Simulation summary

formula  symmetry  system  theory  remark  result  measured
AuBe5-type Ni5Zr  F-43m, cubic  -  PBE  doubtful  average DOS within approximately ±0.4 eV of the Fermi level 1.136 states/eV per atom; spin polarization P close to the Fermi level -19.38 %  -
BeO2Zn  I-42d, tetragonal  neutral zinc vacancy (V_Zn), 32-atom cell  LDA  -  net spin magnetic moment per cell 1.998 Bohr magnetons; largest on-site spin moment 0.368 Bohr magnetons  -
HfO2 (hafnium oxide)  P2_12_12, orthorhombic  (010) surface plane, 10.3 Å film  HSEsol  -  conduction band minimum below the vacuum level 1.60 eV  HfO2 (phase not stated): electron affinity 2.5 eV
CdGa4As4S  R3m  (11-20) surface, 6.0 Å film  LDA  doubtful: it includes the strain energy of another functional's geometry  specific surface energy 0.77 J/m2  -
EuGe2 (europium digermanide)  P6/mmm, hexagonal  -  PBE  -  total magnetic moment per atom 2.29 Bohr magnetons per atom  -
AsCl5FKRb2  I4mm, tetragonal  -  SCAN  doubtful: it includes the strain energy of another functional's geometry  E_form -1.85 eV atom⁻¹  -
NbSe2SnTe2  P2/m, monoclinic  -  PBE+D3(BJ)  -  E_form -0.39 eV atom⁻¹  -
MoS3SeW  R3m, rhombohedral  under -1.5% of biaxial strain in the (0001) plane (on the ordered crystal's own axes)  HSE06  -  calculated largest Eg near the Fermi energy 1.433 eV; calculated gap between the highest occupied and lowest unoccupied levels 1.433 eV  -